First-principles data

| formula | case | theory | remark | result |
|---|---|---|---|---|
| amorphous InGaZnO4 surface model (OH coverage = 6.9 nm⁻²) | band of the Ga-O stretch of OH bonded to Ga (one mode per cell) at the reacting site before the step O-SnMe3* + H2O → O-SnMe2(OH)* + CH4 (earlier: SnMe4 binds at O-H and loses Me as CH4), lateral cell size 1.2 nm² | DFT-PBEsol | one small patch, and a learned potential made the glass | mean length of the stretching bonds 1.834 Å |
| amorphous gallium zinc oxide with an atomic Ga:Zn ratio of 1:1 | Ga atom (bonded to 5 O at 1.88 to 1.97 Å), pristine structure from quench run 8 | HSE06 on r2SCAN geometries | such values missed their lab check; a learned potential made the glass | quadrupole coupling C_Q of ⁷¹Ga 14.8 MHz |